DFT results

With DFT (PBEsol), we obtain for TaW5Li4 (Cmmm) (remark: doubtful: the cell and its end members may not have kept one structure) an energy of mixing from Ta3Li2 and W3Li2 in the I4/mmm structure of 37.74 meV/atom.
Calculations on Ta3W3Li4 (Amm2) with r2SCAN meta-GGA (remark: doubtful: the cell and its end members may not have kept one structure) yield an energy of mixing from Ta3Li2 and W3Li2 in the I4/mmm structure of 40.44 meV/atom.